3C-SiC (space group F-43m), P on Si's site next to interstitial H, 3C polytype, charge +1, spin 1/2, about C3v symmetry, nucleus: Si with 4 C at 1.87 to 1.92 Å, 3.15 Å from the atom with the most spin, mean of 6 alike by hybrid DFT (HSE06) (remark: this charge is never the stable one; the isotropic part lacks core polarization) → principal ²⁹Si hyperfine value (smallest in size) -5.63 MHz, principal ²⁹Si hyperfine value (middle in size) -5.98 MHz, principal ²⁹Si hyperfine value (largest in size) -10.4 MHz